Calculated properties

When TiBH [R-3m] is calculated with DFT-PBEsol, the net spin moment is 0.00 Bohr magnetons per atom.
When KBCl4 [Cmcm] is calculated with r²SCAN+rVV10, the net spin moment is 0.00 Bohr magnetons per atom.
We ran r²SCAN+rVV10 on layered perovskite TiLaLiO4 and found that its net spin moment is 0.00 Bohr magnetons per atom.
When NbFeAs (niobium iron arsenide) [Pnma, No. 62] is calculated with r²SCAN+rVV10, the net spin moment is 0.00 Bohr magnetons per atom.
When YbNiGe [Pnma] is calculated with DFT-r2SCAN, the net spin moment is 0.00 Bohr magnetons per atom.
We ran DFT-r2SCAN on SnGaIrLaSi [P4/nmm, No. 129] and found that its net spin moment is 0.00 Bohr magnetons per atom.
When CaPdAs [Pnma] is calculated with DFT-r2SCAN, the net spin moment is 0.00 Bohr magnetons per atom.
We ran DFT-r2SCAN on AgCuBeI4 (silver copper beryllium iodide) [I-4, No. 82] and found that its net spin moment is 0.00 Bohr magnetons per atom.